Calculated properties

carborundum in P63/mmc
functional: WC
formation energy from the elements: 0.48 eV atom⁻¹
lab value: SiC (phase not stated): formation enthalpy = -15 kcal/mol (298 K)